DFT results

crystal	symmetry	functional	result
MgCu2Ga	P63/mmc, #194	r²SCAN	reflectance (450 nm) 55 %; reflectance (550 nm) 67 %; reflectance (633 nm) 61 %; reflectance (650 nm) 61 %
AgCuFeO4	C2/m	r2SCAN+U	electron mass (along b) 1.7 m_e; electron mass (along c) 3.0 m_e; electron mass (normal to the bc plane) 18 m_e
graţianite (Bi2MnS4)	-	r²SCAN	bulk over shear modulus 2.45; longitudinal sound speed 2.96 km/s; transverse sound speed 1.52 km/s; mean sound speed 1.70 km/s; Debye temperature 176 K; minimum lattice thermal conductivity 0.40 W/(m K)
Ca2Fe6P5	I4/mmm, #139	r²SCAN	magnetic moment 0.00 μB per atom
CdFeCl14	P1	r2SCAN+rVV10	electrons per atom (filled shells, Cd 4d) 10; band centre from the valence band top (filled shells, Cd 4d) -6.90 eV; electrons per atom (filled shells, Fe 3d) 6.0; band centre from the valence band top (filled shells, Fe 3d) -3.76 eV; electrons per atom (filled shells, Cl 3p) 5.1; band centre from the valence band top (filled shells, Cl 3p) -2.08 eV
RbKNaF4	Cmc21, #36	r2SCAN shifted to the HSE06 gap	computed onset above band gap 0.04 eV; onset of direct absorption at 10 per μm 2.22 eV; direct absorption at 589 nm 0.00 per μm; efficiency of an ideal solar cell 0.5 μm thick by direct absorption 12.2 %
LaBN2	P-1, #2	r²SCAN	elastic constant (C24) -2.9 GPa; elastic constant (C25) -3.0 GPa; elastic constant (C26) 30.4 GPa; elastic constant (C34) -16.5 GPa; elastic constant (C35) 16.1 GPa; elastic constant (C36) 22.5 GPa
Zr3ZnS	Cmcm, #63	r²SCAN	elastic constant (C44) 46.7 GPa; elastic constant (C55) 62.8 GPa; elastic constant (C66) 86.0 GPa
Rh2Cu2Zn3	R-3m, #166	r²SCAN	interband ε2 (3 eV) 9.8; interband ε2 (5 eV) 7.2
Ca3Zn3In	C2/m	r²SCAN	field gradient Vzz (In) 9.26 ×10²¹ V/m²; field gradient's asymmetry (In) 0.60; quadrupole coupling size (In) 173 MHz; highest NQR line (In) 28.0 MHz
Zr5SnSi2	I4/mcm, #140	r²SCAN	plasma frequency 2.24 eV; rms Fermi velocity 2.28 ×10⁵ m/s; resistivity times mean free path 24.0 ×10⁻¹⁶ Ω m²; lowest plasma frequency 2.17 eV; highest plasma frequency 2.36 eV; resistivity times mean free path along best axis 20.4 ×10⁻¹⁶ Ω m²
Mo6Fe3NiN2	P21, #4	r²SCAN	volume 12.4 Å³ per atom
aluminium oxide	C2/m, #12	r2SCAN shifted to the HSE06 gap	onset of direct absorption at 1 per μm 6.55 eV; computed onset above band gap 0.61 eV; onset of direct absorption at 10 per μm 8.15 eV; direct absorption at 589 nm 0.00 per μm; efficiency of an ideal solar cell 0.5 μm thick by direct absorption 0.0 %
Li2SrCeF8	I-4, #82	HSE06	computed least direct gap 4.80 eV; computed band gap with spin-orbit coupling 4.64 eV; computed least direct gap with spin-orbit coupling 4.64 eV
LiBaAcO3	Cmcm, #63	r²SCAN	energy above hull 66 meV/atom; cohesive energy 5.46 eV/atom; density 6.63 g/cm³; formation energy with spin-orbit coupling -2.849 eV/atom
La2RhZnIn	P21/m, #11	r²SCAN	resistivity times mean free path along worst axis 35.5 ×10⁻¹⁶ Ω m²